Simulation summary

| Formula | Case | Functional | Remark | Result |
|---|---|---|---|---|
| Si-N bond breaking by 2 HF (aqueous, Si3N4 cluster model Si(NH₂)F₂-NHSiH₃) | 3 additional explicit water molecules, 1 M preassociated etchant, associative pathway | r²SCAN-D4/SMD//B3LYP-D4 | this method missed its lab check; the change with temperature is unreliable; probably overstates the barrier, as another protonated group would leave first; rough, as its top isn't a saddle; ωB97M-V's Si-N barriers are far below those from measured etch rates | log10 of the Eyring rate per bond in s⁻¹ (80 °C, 1 mol/L of preassociated etchant) 5.5 |
| the gas-phase insertion SiH2Cl2 + GeH2 → GeH2ClSiH2Cl | - | ωB97X-D3(BJ) | - | reaction entropy at 298 K and 1 bar -147.4 J/(mol K); zero-point contribution to the reaction enthalpy 12.9 kJ/mol |
| InGaZnO₄ (amorphous, surface OH: 6.9 nm⁻²) | band of the bend of OH bonded to In and Zr (the lower in wavenumber of 2 such; one mode per cell) at the reacting site before the step O-ZrCl3* + H2O → O-ZrCl2(OH)* + HCl (earlier: ZrCl4 binds at O-H and loses Cl as HCl), 1.2 nm² supercell | PBEsol | not checked against measurements; one small patch, and a learned potential made the glass; other bonds also changed, which the equation doesn't show; rough, from few k-points | infrared intensity (per cell, summed over both in-plane directions) 89 km/mol |
| bare GaN(10-10) | band of the symmetric Ga-N stretch of N bonded to three Ga and Hf (mixed with the skeletal bend at Ga bonded to four N; 2 modes per cell) at the reacting site after the step Hf(NMe2)4 → Hf(NMe2)3* + NMe2*, 1.0 nm² cell | rev-vdW-DF2 | the product may have lower forms | mean length of the stretching bonds 2.011 Å |